Calculations on Ni on Mo's site in MoO3-II (space group P21/m) (in equilibrium with the phases into which the crystal would decompose) with r²SCAN+rVV10 with HSE06 band edges yield a formation energy with the Fermi level at midgap of 3.72 eV.
Calculations on Li on Be's site in α-BeI2 (space group Ibam) (in equilibrium with the phases into which the crystal would decompose) with r²SCAN+rVV10 with HSE06 band edges (remark: further charges may be stable) yield a formation energy with the Fermi level at midgap of 0.45 eV.
With r²SCAN with HSE06 band edges, we obtain for the Cuᵢ defect in zinc-blende BeTe (in the growth limit that most favours this defect) (remark: further charges may be stable) a formation energy with the Fermi level at midgap of 2.01 eV.
With r²SCAN with HSE06 band edges, we obtain for the Li_{Sr} defect in Ruddlesden–Popper Sr₃Ti₂O₇ (space group I4/mmm, tetragonal) (Wyckoff position 4e (0, 0, 0.18), at the chemical potential limit most favorable to the defect) (remark: further charges may be stable) a formation energy with the Fermi level at midgap of 1.26 eV.